DFT results

crystal	system	theory	remark	bond cleavage energy at 0 K [eV]
the gas-phase dissociation ZnHF → ZnF + H	-	PBE0-D3(BJ)//ωB97X-D3(BJ)	not checked against measurements	3.31
the gas-phase dissociation Ga(O)H → GaO + H	-	CCSD(T)//ωB97X-D3(BJ)	not checked against measurements	3.08
gas-phase SiH<sub>3</sub>O fragmenting into Si(O)H<sub>2</sub> and atomic hydrogen	parent molecule: siloxy radical	PBE0-D3(BJ)//ωB97X-D3(BJ)	not checked against measurements	1.36
gas-phase TaCl<sub>4</sub>Br fragmenting into TaCl<sub>3</sub>Br and atomic chlorine	-	PBE0-D3(BJ)//ωB97X-D3(BJ)	not checked against measurements	3.61
loss of OH from CO(OH)<sub>2</sub> to give HOCO in the gas phase	parent molecule: carbonic acid	ωB97M-V//ωB97X-D3(BJ)	not checked against measurements	4.82
gas-phase TiFCl fragmenting into TiF and atomic chlorine	-	PBE0-D3(BJ)//ωB97X-D3(BJ)	not checked against measurements	4.89
gas-phase AsH(OH) fragmenting into As(OH) and atomic hydrogen	-	CCSD(T)//ωB97X-D3(BJ)	not checked against measurements	2.80
loss of OH from GeF(OH)<sub>2</sub> to give GeF(OH) in the gas phase	-	B2GP-PLYP-D3(BJ)//ωB97X-D3(BJ)	not checked against measurements	1.98
loss of NCO from In(NCO)<sub>3</sub> to give In(NCO)<sub>2</sub> in the gas phase	-	PBE0-D3(BJ)//ωB97X-D3(BJ)	not checked against measurements	3.43
dissociation of gaseous SeF into Se and F atoms	-	ωB97M-V//ωB97X-D3(BJ)	not checked against measurements	3.44
gas-phase GaF<sub>2</sub> fragmenting into GaF and atomic fluorine	-	B2GP-PLYP-D3(BJ)//ωB97X-D3(BJ)	not checked against measurements	2.92
the gas-phase dissociation GeCl3(OMe) → GeCl3 + OCH3	-	ωB97M-V//ωB97X-D3(BJ)	not checked against measurements	3.57
gas-phase dissociation ZnEt(OSiMe3) → Zn(OSiMe3) + C2H5	-	r2SCAN-D4//ωB97X-D3(BJ)	not checked against measurements	2.79
gas-phase dissociation AlH(SiMe3) → AlH + SiMe3	-	CCSD(T)//ωB97X-D3(BJ)	not checked against measurements	1.50
gas-phase dissociation GaMe2Br → GaMeBr + CH3	-	PBE0-D3(BJ)//ωB97X-D3(BJ)	not checked against measurements	3.06
the gas-phase dissociation RuMe(CO)2 → Ru(CO)2 + CH3	-	PBE0-D3(BJ)//ωB97X-D3(BJ)	not checked against measurements	2.23